Simulation summary

HSE gives a Lu atom occupying a Hf lattice site next to a Sn atom occupying a Hf lattice site in baddeleyite-type hafnium oxide (charge +1, spin 1, about C1 symmetry, nucleus: O with 3 Hf at 2.05 to 2.21 Å, 2.58 Å from the atom with the most spin) a net p spin on the atom (in its PAW sphere) of 0.089 electrons.